Simulation summary

monoclinic AlIn₂N₄Sc in P2/m | PBE | volume: 11.5 Å³ per atom
tetragonal Hf₃O₈Zr in P4̄2m | MS2 | volume: 11.0 Å³ per atom
hexagonal BCMg in P6̄m2 | RPBE | density of states within about 0.4 eV of the Fermi level: 0.165 states/eV per atom
trigonal CGeSi₂ in P3m1, boron incorporated on the carbon sublattice (site 1 of 2), 1 in 8 | LAK (remark: doubtful: it includes the strain energy of another functional's geometry) | substitution energy: -1.20 eV
B2 cobalt monoaluminide, nickel incorporated on the cobalt sublattice, 25% Ni | r2SCAN | density of states within about 0.4 eV of the Fermi level: 0.360 states/eV per atom | spin polarisation near the Fermi level: 36.83 % | net spin moment of the cell: 1.688 μB | largest spin moment on one atom: 0.638 μB
(112̄0)-oriented rhombohedral AlAs₂B surface in R3m, 9.3 Å film | PBE | surface energy: 0.52 J/m²
AlN, neutral N vacancy in a sheet, 32-atom cell | LDA (remark: doubtful: the moment doesn't fit the electron count, so bands are partly filled on this k-mesh) | net spin moment of the cell: 0.505 μB | largest spin moment on one atom: 0.029 μB
hexagonal Ge₂MoTi in P6̄m2 | r2SCAN (remark: doubtful: it includes the strain energy of another functional's geometry) | energy of formation: -0.21 eV per atom